Calculated properties

Task: estimate the PBEsol result for the band of the scissor of CH2 bonded to C and Zn (one mode per cell) at the reacting site after the step ZnEt2 → ZnEt* + Et* on pristine Ru(0001) (1.0 nm² cell) (remark: not checked against measurements; the product may have lower forms).
Answer: per-cell infrared absorption intensity for light polarized normal to the surface 0.1 km/mol

Task: estimate the ωB97X-D3(BJ) result for gaseous AsMe2(OiPr)⁺ (doublet, cation of: isopropoxydimethylarsine).
Answer: highest Hirshfeld spin population on one methyl ligand 0.11 and spin population on the O-i-Pr fragment from Hirshfeld analysis 0.20

Task: estimate the RPBE//rev-vdW-DF2 result for the reaction CH3* → CH2* + H* on Rh(211) precovered with 7.5 CH3 per nm² (1.07 nm² cell) (remark: the layer rearranges into a higher form than its reference, and a lower one may exist).
Answer: transition-state energy relative to the adsorbed reactant 0.44 eV and change in transition-state energy from the clean surface, with both energies relative to the gas 1.50 eV

Task: estimate the r²SCAN+rVV10 result for a Si atom (in Cl2Si; bonded to 2 Cl, and to 3 O of the surface) of the adsorbed product of the step O-H* + O-SiCl3* → (O)2SiCl2* + HCl (earlier: SiCl4 binds at O-H and loses Cl as HCl) on hydroxylated α-Al2O3(0001), with 15.3 bridging OH per nm² (coverage 0.73 per nm²) (remark: the product may have lower forms).
Answer: minimum Si–Cl bond length 2.19 angstrom, longest Si–Cl bond length 2.23 angstrom, shortest Si–O_surf bond distance 1.63 angstrom, largest Si(adsorbate)–O(surface) bond distance 2.02 angstrom and height relative to the topmost heavy atom of the surface before adsorption 0.8 angstrom

Q: What does r²SCAN+rVV10 + harmonic transition-state theory on rescaled rev-vdW-DF2 geometries and vibrations give for inward diffusion of N at the Si-terminated hexagonal MoSi2(10-11) surface (the most weakly bound atom of an adsorbed layer of 5.6 N atoms/nm² (4 per cell), with the others left on the surface, from its most stable site up to 2.15 Å deep to that 2.15 to 4.3 Å deep) (remark: not checked against measurements; the layer reconstructs the surface, and other reconstructions may be lower; metastable, as a structure with another adatom moved lies lower; a lower route may have been missed)?
A: The log10 k (k in s⁻¹) at 200 °C is -14.5, the log10 k (k in s⁻¹) at 300 °C is -9.7 and the log10 k (k in s⁻¹) at 400 °C is -6.3.

Q: What does r²SCAN give for an O atom (bonded to 2 In, 1 Ga and 1 Zn; 3.78 Å from the defect) at an O vacancy holding one H (charge -1; as H on metal; the missing O was bonded to 1 In, 2 Ga and 1 Zn; nearest metals Ga at 1.5 Å, Zn at 1.7 Å, In at 2.4 Å, Ga at 2.5 Å and Ga at 2.9 Å) in InGaZnO4 in the amorphous state (remark: not checked against measurements; a learned potential made the glass; it may ionize in a larger cell; metals trap two of the electrons, and in HSE06 such forms are almost never as stable as charge +1; without the cell's charged background, about 0.2 eV higher per unit of positive charge; with the core hole its sign may differ)?
A: The initial-state O 1s core-level shift (CLS) from the mean O binding energy in the defect-free film is 0.10 eV and the initial-state oxygen 1s core-electron binding energy minus that of the same atom without the defect is -0.03 eV.

Task: estimate the PBEsol on r²SCAN geometries result for Pd diffusion by exchange with a vacancy in HfC (hafnium carbide) in #225 (on Hf's site, paired with a vacancy of Hf) (remark: not checked against measurements; a lower path may be missing; activation energies built on it missed their lab check).
Answer: migration barrier in all three dimensions 5.85 eV and E_saddle,max (solute hops) − E_min (solute–vacancy pair) 4.50 eV

Task: estimate the RPBE//rev-vdW-DF2 result for SiHCl3 adsorbed on Si-terminated tetragonal WSi2(112) precovered with 4.0 N(CH3)2 per nm² (1.24 nm² cell) (remark: the same calculation in rev-vdW-DF2 missed its lab check on clean surfaces).
Answer: chemisorption or physisorption energy (negative if bound) 0.20 eV and ΔΔE_ads vs. clean surface (positive = weaker binding) -0.02 eV

Task: estimate the RPBE on r²SCAN+rVV10 geometries result for one Cd atom on free-standing graphene with a divacancy whose 4 rim atoms are replaced by N and O in turn (remark: not checked against measurements).
Answer: ΔE‡ for passage through the sheet, relative to the landing site 1.53 eV

Q: What does PBEsol on HSE06 geometries give for C_O–Si_Hf in ferroelectric orthorhombic HfO2 (charge -1, spin 1/2, on the O site with 4 Hf at a mean 2.18 Å, about C1 symmetry, nucleus: Hf with 6 O at 2.05 to 2.29 Å and 1 C at 2.42 Å, 2.42 Å from the atom with the most spin) (remark: this charge is never the stable one; the electron may be partly the host's own)?
A: The N↑ − N↓ in the atom's Voronoi cell is 0.011 electrons.

Q: What does binary-encounter-Bethe (BEB) theory on Hartree-Fock orbitals with an ωB97M-V threshold give for gaseous BH2Ph (name: phenylborane) (remark: this method missed its lab check)?
A: The peak electron-impact total ionization cross section (TICS) is 14.8 Å².

Task: estimate the r²SCAN+rVV10 result for one H2O molecule in GeO2 in the amorphous state (at one cell's bottleneck, centred 2.43 Å from the nearest atom of the undisturbed glass, closest contact H to O 1.84 Å, at the transition state) (remark: a learned potential made the glass; the gas only turns or shifts at the saddle; a lower path may be missing).
Answer: 7th highest harmonic frequency from the guest-only partial Hessian 210 1/cm and 8th highest harmonic frequency from the guest-only partial Hessian 150 1/cm

Q: What does ωB97M-V/SMD//B3LYP-D4 give for the second intermediate in the aqueous cleavage of the Si-N bond of Si(NH2)3-NH2 (a cluster model of silicon nitride) by F⁻ (6 further explicit waters, etchant at 1 mol/L, associative path; at this point: adduct)?
A: The Si(central)–N(leaving) Wiberg index is 0.42, the IAO charge on the central Si atom is 1.77 e, the partial charge on the leaving nitrogen from intrinsic atomic orbital analysis is -0.78 e and the Si-F Wiberg bond order (new bond) is 0.47.

Task: estimate the ωB97M-V/SMD//B3LYP-D4 result for Hf–N bond cleavage in HfF3-NHHf(OH)3 (a cluster model of the oxidized hafnium nitride surface) by F⁻ in aqueous solution (3 further explicit waters, etchant at 1 mol/L, a path on which the metal first binds the new group) (remark: this method missed its lab check; includes the metal's uptake of water; the metal may hold too few waters; forms with a further bridge, which can be much lower, were left out).
Answer: ΔG(separated reactants → reactant complex) at 25 °C -165.7 kJ/mol, ΔG‡(TS1) vs. separated reactants (Hf–F formation, 25 °C) -151.3 kJ/mol, Gibbs free energy change from the separated reactants to the bond-intact intermediate bearing a new non-water ligand on the metal center at 25 °C -240.2 kJ/mol, Gibbs energy at 25 °C of the second transition state, where the hafnium–nitrogen bond breaks, referenced to infinitely separated reactants -143.2 kJ/mol and relative Gibbs energy of the post-reaction complex (25 °C, separated reactants as zero) -259.8 kJ/mol

Task: estimate the HSE06 on r²SCAN+rVV10 geometries result for AbBcBbA BcCaCcB-stacked bilayer MoSi2N4 with parallel layer orientation (under a vertical pressure of 4 GPa, sites lettered from the bottom, anions in capitals) (remark: not checked against measurements).
Answer: ⟨φ⟩_top − ⟨φ⟩_bottom (layer averages of the electrostatic potential at the atoms) 230.7 mV

Task: estimate the PBEsol on r²SCAN geometries result for an Zn atom dissolved interstitially in amorphous W64B20N16 (relaxed from the largest voids, mean over sites) (remark: not checked against measurements; a learned potential made the glass).
Answer: incorporation energy with respect to bulk Zn 0.98 eV

Q: What does r²SCAN+rVV10 give for the band of the Hf-Cl stretch of Cl bonded to Hf (one mode per cell) at the reacting site before the step O-HfCl3* + H2O → O-HfCl2(OH)* + HCl (earlier: HfCl4 binds at O-H and loses Cl as HCl) on hydroxyl-covered monoclinic ZrO2(-111) with 4.5 bridged OH groups per nm² (1.3 nm² cell)?
A: The d_avg of the bonds involved in the stretching mode is 2.385 angstrom and the Cartesian harmonic force constant k coupling the two atoms along their bond is 10.6 eV/Å².

Task: estimate the PBEsol result for indium-doped HfO2 in the polar Pca2_1 phase, In on 6.25% of cation sites with compensating V_O on 1.56% of O sites ((001) film at -2% biaxial strain, one quasi-random Hf30In2O63 cell, uniform polarization reversal through the tetragonal structure) (remark: the same calculation in r2SCAN+rVV10 missed its lab check; real films switch at far lower fields).
Answer: E_c,int from the path's maximum slope, forward direction 15.1 MV/cm and E_c,int from the path's maximum slope, backward direction 16.7 MV/cm

Task: estimate the r²SCAN ΔSCF on r²SCAN+rVV10 geometries result for a surface Zn atom (bonded to 3 O, and to O of the adsorbate; 1.4 Å below the adsorbate-free surface's top heavy atom) beside the adsorbed product of the step OH* + EtOH → OEt* + H2O on hydroxyl-covered wurtzite-type ZnO(0001) bearing 5.6 bridge-bonded OH groups per square nanometer (coverage 0.92 per nm²) (remark: the slab has an unscreened polarization field; the slab's own field lowers the top's lines by roughly 0.2 eV against the substrate's; the product may have lower forms).
Answer: binding energy offset of the zinc 2p3/2 photoemission peak from the substrate's own peak 0.27 eV and initial-state Zn 2p3/2 chemical shift referenced to the substrate signal 0.18 eV

Task: estimate the r²SCAN result for Ir on Al's site in GaAl7N8 in Cm (an ordered alloy, on the 4b site with 4 N neighbours at a mean 1.89 Å).
Answer: shortest Ir–N bond length, q = -1 2.11 angstrom, off-center displacement of Ir (charge state -1) 0.16 angstrom, shortest Ir–N bond length, q = -3 2.10 angstrom and off-center displacement of Ir (charge state -3) 0.60 angstrom

Task: estimate the r²SCAN result for NiSi2 in Fm-3m (fluorite-type structure, in tension along [110], other stresses relaxed).
Answer: lateral strain ε_lat normal to the plane containing the load axis and [001] at 15% longitudinal tensile strain -1.3 %

Task: estimate the r²SCAN+rVV10 result for a shorted capacitor of polar (Pca21) Hf0.5Zr0.5O2 (001) on Ti-ended TiN(111) and under Ir(111) (8 cation planes thick, ordered alloy, rock-salt TiN and fcc Ir strained to fit the film, abrupt single-domain model, polarization counted from cubic fluorite, polarized toward the top interface, at the interface that the polarization points toward) (remark: not checked against measurements; the top electrode is strained by up to 6.9%).
Answer: area-normalised count of contacts from film oxygen to electrode iridium 7.6 per nm², smallest interatomic separation between film-side O and electrode-side Ir 2.12 angstrom, average contact length d_avg from oxygen in the film to iridium in the electrode 2.13 angstrom, area-normalised count of contacts from film zirconium to electrode iridium 15.1 per nm², smallest interatomic separation between film-side Zr and electrode-side Ir 2.82 angstrom and average contact length d_avg from zirconium in the film to iridium in the electrode 3.01 angstrom

Task: estimate the HSE06 result for a W_Zr center in HfZrO4 (hafnium zirconium oxide) in #65 (remark: this charge state isn't settled).
Answer: shortest W–O bond length, q = -4 2.04 angstrom and off-center displacement of W (charge state -4) 0.27 angstrom

Task: estimate the DD-r²SCAN result for C_i–O_i in 4H-SiC (net spin 1 μB at charge -1 and 0 μB at charge -2) (remark: such values missed their lab check).
Answer: relaxation energy in charge state -1, from the equilibrium geometry of charge state -2 0.90 eV, Huang–Rhys factor in charge state -1, starting from the geometry of charge state -2 21, effective vibrational quantum ħΩ at charge -1 along the generalized coordinate Q between charge states -1 and -2 40 meV, relaxation energy in charge state -2, from the equilibrium geometry of charge state -1 0.56 eV, Huang–Rhys factor in charge state -2, starting from the geometry of charge state -1 9.3 and effective vibrational quantum ħΩ at charge -2 along the generalized coordinate Q between charge states -1 and -2 55 meV